1. bare Ru(0001), surface Ru atom (bonded to 9 Ru, and to C and Si of the adsorbate; 0.2 Å above the adsorbate-free surface's top heavy atom) beside reacted SiMe3(NHSiMe3) (split into C5H16NSi2 (on Ru) and CH3 (on Ru)), coverage 0.99 per nm²: r²SCAN+rVV10 (remark: other products may be lower) shortest Ru–Ru bond length 2.65 Å, maximum Ru–Ru bond length 2.80 Å, bond length between surface Ru and adsorbate C 2.18 Å, bond length between surface Ru and adsorbate Si 2.44 Å